amorphous SiO2 with 4.1 OH per nm², surface O atom (bonded to Si, and to Hf of the adsorbate; 0.4 Å below the adsorbate-free surface's top heavy atom) beside the adsorbed product of the step O-H* + O-Hf(NEtMe)3* → (O)2Hf(NEtMe)2* + HNEtMe (earlier: Hf(NEtMe)4 binds at O-H and loses NEtMe as HNEtMe), coverage 0.69 per nm²
functional: HSE06 ΔSCF on r²SCAN+rVV10 geometries
remark: its lab check passed, but had no case like this; one small patch, and a learned potential made the glass; the surface is metastable, as it has a lower form; the product may have lower forms
BE(O 1s) relative to E_vac of the surface prior to adsorption (single-line experimental calibration): 536.81 eV
EB(O 1s) − EB(substrate O 1s): -1.36 eV

surface-hydroxylated (0001) α-Al₂O₃ (areal density of bridging OH = 15.3 nm⁻²), surface O atom (bonded to H and 2 Al, and to Ti of the adsorbate; 0.1 Å above the adsorbate-free surface's top heavy atom; one of 2 alike) beside the adsorbed product of the step O-H* + Ti(OiPr)4 → O-Ti(OiPr)3* + iPrOH, coverage 0.73 per nm²
functional: PBEsol ΔSCF on r²SCAN+rVV10 geometries
remark: its lab check passed, but had no case like this; the product may have lower forms
BE(O 1s) relative to E_vac of the surface prior to adsorption (single-line experimental calibration): 535.99 eV
EB(O 1s) − EB(substrate O 1s): 1.65 eV

(111) surface of iridium with 25% of its fcc hollows occupied by oxygen in a 2×2 superstructure, surface O atom (bonded to Ir, and to C and Mo of the adsorbate; 0.9 Å above the adsorbate-free surface's top heavy atom) beside intact adsorbed Mo(CO)6, coverage 0.98 per nm²
functional: r²SCAN ΔSCF on r²SCAN+rVV10 geometries
remark: its lab check passed, but had no case like this; partly dissociated, with a bond stretched by over 18%; at best metastable, as a reacted form is lower; a bond of the surface opens
O 1s XPS peak position on a Fermi-referenced binding-energy scale calibrated with one measured line: 532.05 eV

bare amorphous InGaZnO4, surface O atom (bonded to Ga, and to Si of the adsorbate; 0.5 Å above the adsorbate-free surface's top heavy atom) beside reacted SiH2Cl2 (split into ClH2Si (on O and Zn) and Cl (on Ga)), coverage 0.86 per nm²
functional: HSE06 ΔSCF on r²SCAN+rVV10 geometries
remark: its lab check passed, but had no case like this; one small patch, and a learned potential made the glass; other products may be lower
BE(O 1s) relative to E_vac of the surface prior to adsorption (single-line experimental calibration): 537.31 eV
EB(O 1s) − EB(substrate O 1s): 1.26 eV